Calculated properties

1. GeBi₂Te₄ (#166), silver at the bismuth position (AgBi), 1 out of 8: rVV10 substitution energy E_sub 1.24 eV
2. Hf₂CsBr₉ (#13), tellurium at the bromine position (TeBr) (site 2 of 5), 1 out of 36: hybrid DFT (HSE06) substitution energy E_sub 2.57 eV